Q: What does r2SCAN+rVV10 give for a neutral vacancy on the As sublattice (site 4 of 4) in As4 In7 N2 P1 in Imm2, orthorhombic (28-atom cell, chemical potentials of the pure elements) (remark: doubtful: it includes the strain energy of another functional's geometry)?
A: The formation enthalpy is 2.20 eV.

Q: What does DFT (PBEsol) give for a (100) slab of Ag2 Ca1 Ga1 in Pnma, orthorhombic (3.9 Å slab)?
A: The specific surface energy is 0.96 J m⁻².

Task: estimate the DFT-LDA result for a neutral vacancy on the S sublattice (next to 2 Cu and 1 S) in Ag1 Cu1 S6 in P$\bar{1}$, triclinic (32-atom host supercell).
Answer: density of electronic states g(E) within roughly 0.4 eV on either side of the Fermi level 0.322 states/eV per atom

Q: What does DFT (PBEsol) give for a (0001) surface slab of Al1 Fe2 (thickness ≈ 10 Å, indexed as {111} in the underlying cubic cell, Co substituted for the outermost Fe)?
A: The density of electronic states g(E) within roughly 0.2 eV on either side of the Fermi level is 0.899 states/eV per atom, the electron spin polarization in an energy window around E$_F$ is -50.99 % and the largest atomic spin magnetic moment is 2.151 μ_B.

Q: What does DFT (r2SCAN) give for a (010) slab of Al3 Zn1 in C2/m, monoclinic (5.6 Å slab)?
A: The specific surface energy is 0.96 J m⁻².

Q: What does PET-OMAD-S (machine-learned potential) give for Rh3 Ti2 in I4/mmm, tetragonal?
A: The mean atomic volume is 14.3 Å3/atom.

Task: estimate the DFT (r2SCAN) result for In1 Pd6 Ti1 in P4/mmm, tetragonal.
Answer: cell length a 3.950 Å and cell parameter along the c axis 7.879 Å

Q: What does optB86b-vdW give for C substituting for N (site 2 of 8) in Hf3Zr4TiN8 in P3m1 (12.5% C)?
A: The density of electronic states g(E) within roughly 0.4 eV on either side of the Fermi level is 0.266 states/eV per atom.